Calculated properties

ωB97M(2)//PBE0-D3(BJ) run on gas-phase reaction InH2(CF3) → InH + CHF3 (remark: not checked against measurements) finished: ΔH(298 K) of reaction = -32.8 kJ mol⁻¹
PBE0-D3(BJ) run on the gas-phase reaction PtMe2(cod) + H2O → PtMe(OH)(cod) + CH4, cod: 1,5-cyclooctadiene (remark: not checked against measurements) finished: ΔH(298 K) of reaction = -24.8 kJ mol⁻¹, entropy of reaction, ΔS_rxn (T = 298 K, P = 1 bar) = -10 J/(mol K)
RPBE//PBE0-D3(BJ) run on gas-phase reaction Ir(acac)(cod) → Ir(acac) + cod, acac: acetylacetonate, cod: 1,5-cyclooctadiene (remark: not checked against measurements) finished: enthalpy change for the reaction at 298 K = 393.8 kJ mol⁻¹
r2SCAN-D4//PBE0-D3(BJ) run on the gas-phase reaction AsH2Et → AsH3 + C2H4 (remark: not checked against measurements) finished: ΔH(298 K) of reaction = 102.8 kJ mol⁻¹
ωB97M(2)//PBE0-D3(BJ) run on gas-phase reaction TiHF3 → TiF2 + HF (remark: not checked against measurements) finished: ΔH(298 K) of reaction = 288.9 kJ mol⁻¹
CCSD(T)//ωB97X-D3(BJ) run on the gas-phase protolysis SiH2Cl2 + HN(CH3)2 → SiHCl2N(CH3)2 + H2 finished: molar reaction enthalpy Δ_rH at T = 298 K = -68.3 kJ mol⁻¹
PBE0-D3(BJ)//ωB97X-D3(BJ) run on abstraction RuCl2(CO)3(g) + H(g) → RuCl(CO)3(g) + HCl(g) (remark: the same calculation in ωB97M-V missed its lab check on transition metals' reaction enthalpies) finished: molar reaction enthalpy Δ_rH at T = 298 K = -128.9 kJ mol⁻¹
PBE0-D3(BJ) run on gas-phase reaction Hf(CH3)2Cp2 → Hf(CH3)2Cp + Cp (remark: not checked against measurements) finished: enthalpy change for the reaction at 298 K = 424.3 kJ mol⁻¹, ΔS_reaction (T = 298 K, P = 1 bar) = 243 J/(mol K)
optB88-vdW//PBE0-D3(BJ) run on the gas-phase reaction CH3CHNH → CH2CHNH + H (remark: not checked against measurements) finished: enthalpy change for the reaction at 298 K = 371.7 kJ mol⁻¹
PW6B95-D3(BJ)//ωB97X-D3(BJ) run on gas-phase silylation Ru(MeCp)2 + SiH4 → Ru(MeCp)(SiH3) + MeCpH, MeCpH: 1-methylcyclopentadiene (remark: not checked against measurements) finished: molar reaction enthalpy Δ_rH at T = 298 K = 297.9 kJ mol⁻¹
PBE0-D3(BJ) run on gas-phase reaction BMe2(NEtMe) → BHMe2 + MeN=CHMe (remark: not checked against measurements) finished: ΔH(298 K) of reaction = 215.2 kJ mol⁻¹, entropy of reaction, ΔS_rxn (T = 298 K, P = 1 bar) = 179 J/(mol K)
PBE0-D3(BJ) run on gas-phase reaction In(NEt2)3 → InH(NEt2)2 + EtN=CHMe (remark: not checked against measurements) finished: ΔH(298 K) of reaction = 80.3 kJ mol⁻¹, entropy of reaction, ΔS_rxn (T = 298 K, P = 1 bar) = 202 J/(mol K)